DFT results

| Formula | Space group | Case | Method | Result |
|---|---|---|---|---|
| MgBeW2N4 | R3m | - | B3LYP | theoretical band gap 0.8 eV |
| CaBiO<sub>2</sub>Cl | P2<sub>1</sub>/m | - | DFT (r2SCAN) | ε<sub>inf</sub> 3.78; frequency of the lowest Γ-point optical mode 70 cm-1; highest Γ-point phonon frequency including LO–TO splitting 621 cm-1; mean polar phonon frequency 110 cm-1 |
| TaO<sub>2</sub>I | Cmcm | - | r2SCAN+D4 | ΔH<sub>f</sub> -2.4 eV per atom |
| CsPbBiS<sub>3</sub> | P3m1 | - | r2SCAN+rVV10 | ΔE vs. competing phases 6 meV atom⁻¹ |
| PdPtGa | Pnma | - | DFT (r2SCAN) | magnetic moment 0.0 μB per atom |
| Ti<sub>2</sub>Ag<sub>2</sub>Al | I4/mmm | - | DFT (r2SCAN) | ΔH<sub>f</sub> -0.2 eV per atom |
| InBr | Fm-3m | - | DFT (r2SCAN) | magnetic moment 0.0 μB per atom |
| LiScNiSn | F-43m | - | r2SCAN+rVV10 | magnetic moment 0.0 μB per atom |
| Ti<sub>2</sub>VAu | P4<sub>2</sub>/mmc | - | DFT-LDA | magnetic moment 0.0 μB per atom |
| MgPH | C2 | - | DFT (r2SCAN) | ΔH<sub>f</sub> -0.5 eV per atom |
| AcAg | Pm-3m | - | DFT (r2SCAN) | magnetic moment 0.0 μB per atom |
| Tl2BaSe4 | I422 | element: Ba | PET-OMAD, harmonic (on a structure that the potential relaxed and DFT didn't) | lowest zone-center optical phonon frequency (MLIP, imaginary shown as negative) 30 cm-1; ML-potential frequency of the top Gamma-point phonon excluding the LO shift 199 cm-1; lowest phonon frequency at cell-doubling wavevectors from a machine-learning potential (negative if imaginary) 20 cm-1; MLIP minimum phonon frequency ω<sub>min</sub> (negative if imaginary, otherwise 0) 0 cm-1; phonon ω<sub>max</sub> (MLIP) 199 cm-1; first moment of the normalised phonon DOS from a machine-learned potential 101 cm-1 |
| Cs<sub>3</sub>Pt<sub>2</sub>Ge<sub>2</sub>Br | F-43m | - | r2SCAN+rVV10 | magnetic moment 0.0 μB per atom |
| Zr<sub>2</sub>MoAu | P4/mmm | - | isotropic Eliashberg theory in PBEsol | isotropic Eliashberg T<sub>c</sub> 1.6 K |
| Rh3In3Ge4 | Im-3m | - | a learned potential, Reuss's bound at 300 K, on a structure that the potential relaxed and DFT didn't | Reuss bulk modulus at 300 K from a machine-learning interatomic potential 116.7 GPa |
| AlReO<sub>2</sub>F<sub>4</sub> | P4/mmm | - | r2SCAN+rVV10, for its lowest face | specific surface energy 1.00 J/m²; Φ 6.30 eV |